LAK on r2SCAN geometries run on a-InGaZnO4 cooled at a rate of 3 × 10¹² K/s, O atom (bonded to 1 In and 3 Zn; 2.88 Å from the defect) at an O vacancy holding one H (charge +1; as H on metal; the missing O was bonded to 1 Ga and 3 Zn; nearest metals Ga at 1.8 Å, Zn at 1.9 Å, Zn at 2.9 Å, Zn at 3.1 Å and Ga at 3.3 Å) (remark: such values missed their lab check; a learned potential made the glass; includes a lasting rearrangement of the glass) finished: ¹⁷O NMR quadrupolar coupling parameter C_Q = -0.78 MHz